- α-cristobalite SiO2(101) surface with 4.9 Si-H groups per nm², (cyclopentadienyl)tris(dimethylamido)hafnium adsorbed, 1.63 nm² cell: r2SCAN+rVV10 nearest-neighbor distance from the molecule's Hf to surface H 3.36 angstrom, Bader charge of the adsorbate 0.01 e
- a-HfO2 (6.7 OH/nm²), reaction [C2H5O]* + Hf(NEtMe)4 → NEtMe* + [C2H5O]Hf(NEtMe)3 (Hf(NEtMe)4 = tetrakis(ethylmethylamido)hafnium) at a full inhibitor layer of ethanol (bound by EtOH + OH* → C2H5O* + H2O; 5.9 per nm²), less one molecule per cell,, 1.19 nm² cell, gas at 10 Pa: transition-state theory on HSE06-D3(BJ)//r2SCAN+rVV10 (remark: not checked against measurements; crowded by its periodic images; from a constrained structure, not a true saddle; one patch of a glass that a learned potential made; the separated products may be too high; with estimated vibrations) log10 of the net turnover frequency in s⁻¹ at 150 °C, neglecting competing reactions -19.0, log10 of the net turnover frequency in s⁻¹ at 250 °C, neglecting competing reactions -16.3, log10 of the net turnover frequency in s⁻¹ at 350 °C, neglecting competing reactions -14.4
- bare C54 TiSi2(001) surface, MoO2Cl2 adsorbed on a full inhibitor layer of butylphosphonic acid (bound by BuPO3H2 → PC4H10O3* + H*; 3.8 per nm²), less one molecule per cell,, 1.57 nm² cell, gas at 10 Pa: transition-state theory on r2SCAN+rVV10 (remark: not checked against measurements; the slab has a lower form; with estimated vibrations) log10 of the equilibrium fractional coverage of the molecular (non-dissociated) precursor state at 400 °C, ignoring its reactions -3.0
- pristine TiN(100), tris(cyclopentadienyl)lanthanum adsorbed, 1.16 nm² cell, gas at 10 Pa: transition-state theory on rev-vdW-DF2//r2SCAN+rVV10 (remark: not checked against measurements) log10 of the equilibrium fractional coverage of the molecular (non-dissociated) precursor state at 250 °C, ignoring its reactions -5.6